Simulation summary

Ti3NiRh2 [P4/mmm], on the lattice of Ti3IrRh2; HSE06; density of electronic states g(E) within roughly 0.2 eV on either side of the Fermi level 0.800 states/eV per atom
TiWAl [Cmcm]; optB88-vdW; density of electronic states g(E) within roughly 0.2 eV on either side of the Fermi level 0.721 states/eV per atom
thortveitite-type Sc2Ge2O7 [C2/m]; GW (G0W0@PBE); calculated E_gap 6.60 eV
LiHfIrSn [F-43m]; r2SCAN; mass density 12.48 g/cm³; mean NN distance 2.779 angstrom; lattice parameter a 6.417 angstrom; average distance from the Sn site to its 8 nearest neighbors 2.779 angstrom
Ta5TiCN5 [P3m1]; r2SCAN; electrical resistivity at 300 K 33.1 μΩ-cm
FeAl [Imma], P = 6 GPa; r2SCAN (remark: doubtful: the cells may differ in a second way, such as a distortion that only some of them made, so their differences needn't come from the stated change; without LO-TO splitting); highest phonon wavenumber at q = 0 (without LO–TO splitting) 383 cm^-1
LaNi [Cmcm]; HISS+SOC; calculated E_gap 0.00 eV [experiment: band gap = 0 eV (a metal, no gap)]
CaAuCuSi₂ [F222]; r2SCAN; density of electronic states g(E) within roughly 0.4 eV on either side of the Fermi level 0.299 states/eV per atom; ω_max(Γ) of the simulation cell 433.3 cm^-1